AsIn3Se3 (space group Cm) by AMSET without the carriers' screening of phonons (r2SCAN's bands fitted to HSE06's, with spin-orbit coupling) → share of polar phonons in the pure crystal's scattering of holes at 600 K 93 %, ratio of the best axis's peak power factor with holes at 600 K by AMSET to the worst axis's at that doping 29.9, peak power factor with holes at 600 K by AMSET along the best axis 17.2 μW/(cm K²), conductivity with 10¹⁹ holes per cm³ at 600 K by AMSET 9 S/cm, mobility with 10¹⁹ holes per cm³ at 600 K by AMSET 6 cm²/(V s)